amorphous SiO2 with 4.1 F per nm², C atom (in C2H6Al; bonded to 3 H and Al; one of 2 alike) of reacted AlMe3 (split into C2H6Al (on F and O) and CH3 (on Si)), coverage 0.69 per nm² by r2SCAN ΔSCF on r2SCAN+rVV10 geometries (remark: its lab check passed, but had no case like this; one small patch, and a learned potential made the glass; the surface is metastable, as it has a lower form; other products may be lower) → C 1s binding energy (referenced to the vacuum level of the adsorbate-free surface, calibrated to one measured line) 289.54 eV